Computed values

Calculations on SbNO (Cc, #9) (-0.5% biaxial strain parallel to (001)) with DFT-r2SCAN yield a longest center-to-vertex distance in the Sb coordination polyhedron of 1.942 Å and a lattice strain Δd/d0 of the (001) planes of 0.499 %.